Simulation summary

| formula | space group | case | method | N(E) within ~0.4 eV of E_F [states/eV per atom] |
|---|---|---|---|---|
| CoSn2 | I4/mcm | Ti substituting for Sn, 1 in 16 | optB88-vdW | 0.606 |